- GaAl2P2Sb (Cm), (010) surface, 4.0 Å film: HSE12s+SOC ionization potential 6.05 eV